HfF₄(100), ligand transfer F* + Al(CH3)3 → CH3* + AlF(CH3)2, which hands CH3 to a top Hf atom (originally bonded to 6 F), periodic surface cell, 1.52 nm² in area | r²SCAN+rVV10 | length of the newly formed C-Hf bond in the product 2.16 Å